gas-phase insertion Al(CH3CH(CH3)O)(CH3)2 + SiHCl → Al(CH3CH(CH3)O)(SiHClCH3)(CH3) by ωB97X-D3(BJ) → partial charge on the product's aluminum atom (Hirshfeld scheme) 0.51 e, partial charge on the product's silicon atom (Hirshfeld scheme) 0.19 e